Computed values

At the r2SCAN level, wurtzite AlN alloyed with Sr and Ge at 4.17% and 4.17% of the cation sites, respectively (fully relaxed, one Al44Sr2Ge2N48 SQS, lowest unconstrained polarization switching pathway found for 48 f.u.) (remark: not checked against measurements) shows a ΔEsw (switching barrier) of 83.5 meV per formula unit.

According to r2SCAN+rVV10, polar orthorhombic Hf0.5Zr0.5O2 (space group 29) with cation-site Zn at 3.12% and compensating O vacancies on 1.56% of the O sublattice ((001) film, -2% biaxial strain, Zr16Hf15ZnO63 SQS cell, homogeneous polarization switching with polar and spacer layers interchanged) (remark: not checked against measurements) has a ΔEsw (switching barrier) of 65.2 meV per formula unit, an energy of the switched state relative to the initial state, with the dopant sites unchanged of 24.1 meV per formula unit and a spontaneous polarization Ps (half the switched charge along c) of 57.0 μC/cm2.

At the HSE06 on r2SCAN+rVV10 geometries level, wurtzite GaN alloyed with Ca and Ti at 8.33% and 8.33% of the cation sites, respectively ((0001) film, biaxial strain ε = +2%, one Ga40Ca4Ti4N48 quasirandom cell, lowest-lying unconstrained +P to −P path found, 48 f.u.) (remark: not checked against measurements) shows a ΔEsw (switching barrier) of 76.3 meV per formula unit.

At the r2SCAN+rVV10 level, polar Pca2₁ HfO2 with cation-site fractions of 12.5% Y and 6.25% Mo (fully relaxed at zero stress, one Hf26Y4Mo2O64 special quasirandom structure, uniform switching path that exchanges the polar and spacer layers) (remark: not checked against measurements; another path to the same state is lower) shows a ΔEsw (switching barrier) of 73.2 meV per formula unit.

At the HSE06 on r2SCAN+rVV10 geometries level, wurtzite Al0.75Sc0.25N with Si on 6.25% of the cation sites and compensating vacancies on 2.08% of the cation sites ((0001) film at +2% biaxial strain, one quasi-random Al32Sc12Si3N48 cell, lowest unconstrained path found for polarization reversal in 48 formula units) (remark: not checked against measurements) shows a ΔEsw (switching barrier) of 55.2 meV per formula unit.

According to r2SCAN+rVV10, polar orthorhombic (Pca21) HfO2 with Ti on 12.5% of the cation sites ((111) film at 0% biaxial strain, one quasi-random Hf28Ti4O64 cell, lowest unconstrained path found for polarization reversal in 32 formula units) (remark: not checked against measurements; the saddle is unconfirmed) has a ΔEsw (switching barrier) of 48.1 meV per formula unit.

At the r2SCAN level, polar orthorhombic HfO2 (space group 29) with cation-site Sc at 12.5% and compensating O vacancies on 3.12% of the O sublattice ((001) film, biaxial strain ε = 0%, one Hf28Sc4O62 quasirandom cell, lowest-lying unconstrained +P to −P path found, 32 f.u.) (remark: not checked against measurements; the path passes a structure below both polar states) shows a ΔEsw (switching barrier) of 18.6 meV per formula unit.

At the HSE06 on r2SCAN+rVV10 geometries level, polar orthorhombic (Pca21) HfO2 with Sn on 6.25% of the cation sites ((001) film, +2% biaxial strain, Hf30Sn2O64 SQS cell, homogeneous polarization switching with polar and spacer layers interchanged) (remark: not checked against measurements; the path passes a structure below both polar states; may be too low, as this method's own top may lie elsewhere) shows a ΔEsw (switching barrier) of 5.0 meV per formula unit.